Simulation summary

At the r2SCAN meta-GGA level, interstitial O near the interface of amorphous Al2O3 on amorphous InGaZn4O7 (5.7 Å into the amorphous InGaZn4O7 from interface 1, bonded to 1 Ga + 2 Zn at charge +1, bonded to 3 Ga at charge -2) (remark: one site in one model; shallow levels aren't counted; includes a wider rearrangement of the stack; the defect moves or rebonds away from this site; its depth differs with its charge) shows a thermodynamically stable charge state with EF at the valence band maximum of amorphous InGaZn4O7 of 1 e and a thermodynamically stable charge state for EF at the a-InGaZn4O7 CBM of -2 e.
At the HSE06 hybrid DFT level, Ga_Hf near the a-HfO2/a-InGaZn4O7 interface (1.2 Å into the amorphous HfO2 from interface 2, at a site bonded to 6 O) (remark: one site in one model; shallow levels aren't counted) shows a thermodynamically stable charge state with EF at the valence band maximum of amorphous InGaZn4O7 of 1 e and a thermodynamically stable charge state for EF at the a-InGaZn4O7 CBM of -1 e.